Computed values

SnO2 (P42/nmc) by PBE0 → theoretical smallest direct gap 3.513 eV; vs experiment: SnO2 (P42/mnm): band gap = 3.62 eV (300 K)
Ga5P2As2Sb (I-4m2) by GFN1-xTB (tight binding) → lowest optical phonon at the zone centre (negative if imaginary) 35.59 cm⁻¹
Cs2AuCoF6 (Fm-3m) by PBEsol (remark: doubtful) → volume 15.9 Å³/atom
Sn2O3 (Cmcm) by LDA → volume 13.7 Å³/atom
SnGeSeTe (Pmm2), +0.75% isotropic strain within the (001) plane by PET-MAD-S 1.6 (machine-learned potential) (remark: without LO-TO splitting) → highest zone-center phonon frequency 168 cm-1
BaPbSn2O6 (Amm2) by optB88-vdW → volume 14.7 Å³/atom
Ga3AsSb2 (P3m1) by LDA → volume 25.9 Å³/atom
RbMg3NiF9 (P-6c2) by PBE+U → formation energy -3.33 eV/atom